DFT results

Task: estimate the LDA (VWN) result for B2 TiCo (space group Pm-3m) (remark: doubtful).
Answer: electronic density of states near the Fermi level (within about 0.2 eV) 1.427 states/eV per atom and mean Fermi speed 3.063 10⁵ m/s

Q: What does WC give for orthorhombic CoNiCu2 (space group Imm2, #44)?
A: The electronic density of states near the Fermi level (within about 0.2 eV) is 1.067 states/eV per atom, the mean Fermi speed is 2.473 10⁵ m/s, the spin polarization ratio near the Fermi energy is -65.98 % and the maximum atom-resolved spin moment is 1.566 Bohr magnetons.

Q: What does PBE+D3(BJ) give for AuSbPI (space group Pmc21) (at 2 GPa)?
A: The electronic density of states near the Fermi level (within about 0.2 eV) is 0.476 states/eV per atom.

Task: estimate the r2SCAN result for hexagonal WRuP2Cl2 (space group P-6m2, #187).
Answer: electronic density of states near the Fermi level (within about 0.2 eV) 0.439 states/eV per atom

Task: estimate the LDA result for hexagonal Ti3P2Te3 (space group P-62m, #189) (on the lattice of Ti3P2Se3).
Answer: electronic density of states near the Fermi level (within about 0.2 eV) 0.578 states/eV per atom

Task: estimate the PBEsol result for cubic Pd2ScHg (space group Fm-3m, #225).
Answer: electronic density of states near the Fermi level (within about 0.2 eV) 0.594 states/eV per atom

Q: What does r2SCAN give for MoN (space group P63/mmc) (+0.8% uniaxial strain along [0001]) (remark: doubtful: the average over energy may be far from the value at the Fermi level itself, and can even change the other way)?
A: The electronic density of states near the Fermi level (within about 0.2 eV) is 0.363 states/eV per atom.

Task: estimate the PBEsol result for orthorhombic W5Ta (space group Cmmm, #65).
Answer: electronic density of states near the Fermi level (within about 0.2 eV) 0.392 states/eV per atom

Task: estimate the LDA result for tetragonal ZrH (space group P42/mmc, #131) (on the lattice of TiH).
Answer: electronic density of states near the Fermi level (within about 0.2 eV) 0.462 states/eV per atom and mean Fermi speed 4.490 10⁵ m/s

Task: estimate the r²SCAN+D3(BJ) result for WZrS3Se (space group P3m1) (remark: doubtful).
Answer: electronic density of states near the Fermi level (within about 0.2 eV) 0.203 states/eV per atom

Task: estimate the LDA result for Hf2Zr2N3 (space group R3m).
Answer: electronic density of states near the Fermi level (within about 0.2 eV) 0.636 states/eV per atom

Task: estimate the LDA result for MnCoNi6 (space group P4/mmm) (-3% uniaxial strain along [110]).
Answer: electronic density of states near the Fermi level (within about 0.2 eV) 1.262 states/eV per atom, spin polarization ratio near the Fermi energy -53.12 % and maximum atom-resolved spin moment 2.973 Bohr magnetons

Q: What does LDA give for MnP-type PtGe (+0.75% biaxial strain in the (001) plane)?
A: The electronic density of states near the Fermi level (within about 0.2 eV) is 0.244 states/eV per atom, the E_strain is 1.298 meV per atom and the mean in-plane normal stress in the tension-positive convention is 1.804 GPa.

Q: What does RPBE give for monoclinic V2Co3Cu3 (space group C2/m, #12) (-3% uniaxial strain along [001])?
A: The electronic density of states near the Fermi level (within about 0.2 eV) is 0.634 states/eV per atom.

Q: What does PBEsol+SOC give for tetragonal Cs2LiAsBr6 (space group P4/mmm, #123) (remark: doubtful)?
A: The electronic density of states near the Fermi level (within about 0.2 eV) is 0.166 states/eV per atom.

Q: What does PBE give for orthorhombic TiHf2NbSi4 (space group Pmmm, #47)?
A: The electronic density of states near the Fermi level (within about 0.2 eV) is 0.511 states/eV per atom.

Q: What does RPBE give for Cu?
A: The electronic density of states near the Fermi level (within about 0.2 eV) is 0.320 states/eV per atom and the mean Fermi speed is 10.51 10⁵ m/s.

Q: What does PBEsol give for Ru2CoNiAl4 (space group R-3m) (+1.2% uniaxial strain along [0001])?
A: The electronic density of states near the Fermi level (within about 0.2 eV) is 0.221 states/eV per atom.

Task: estimate the GFN1-xTB (tight binding) result for trigonal Si3CGe2 (space group P3m1, #156) (+3% biaxial strain in the (0001) plane).
Answer: electronic density of states near the Fermi level (within about 0.2 eV) 0.044 states/eV per atom, E_strain 17.04 meV per atom and mean in-plane normal stress in the tension-positive convention 5.184 GPa

Task: estimate the PBEsol result for orthorhombic InNa3O2 (space group Pmmm, #47).
Answer: electronic density of states near the Fermi level (within about 0.2 eV) 0.229 states/eV per atom

Q: What does PBE give for orthorhombic Au2Cu2In3Sn (space group Pmm2, #25) (+2% biaxial strain in the (010) plane, other dimensions held) (remark: doubtful)?
A: The electronic density of states near the Fermi level (within about 0.2 eV) is 0.326 states/eV per atom and the E_strain is 6.298 meV per atom.

Q: What does r2SCAN give for tetragonal FePtNi6 (space group P4/mmm, #123) (+2.25% shear strain between [100] and [001])?
A: The electronic density of states near the Fermi level (within about 0.2 eV) is 0.963 states/eV per atom, the spin polarization ratio near the Fermi energy is -66.98 % and the maximum atom-resolved spin moment is 3.099 Bohr magnetons.

Task: estimate the LDA result for cubic Zn (space group I-43d, #220).
Answer: electronic density of states near the Fermi level (within about 0.2 eV) 0.313 states/eV per atom

Q: What does LDA give for trigonal Ge3C (space group P-3m1, #164)?
A: The electronic density of states near the Fermi level (within about 0.2 eV) is 0.286 states/eV per atom.